DFT results

Formula & Symmetry & System & Theory & Average volume per atom [Å3/atom] \\
\hline
PbSi$_{5}$N$_{8}$ & R$\bar{3}$m, #166 & - & DFT (PBEsol) & 9.4 \\
rubidium palladium selenide Rb$_{2}$Pd$_{3}$Se$_{4}$ & Fddd, #70 & +1% uniaxial deformation along [010] & DFT (PBEsol) & 26.4 \\
SrCaTiSnO$_{6}$ & P4mm, #99 & - & SevenNet-l3i5+D3(BJ) (machine-learned potential) & 12.7 \\
V$_{2}$RuFe intermetallic & P4/mmm, #123 & - & DFT (PBEsol) & 12.4 \\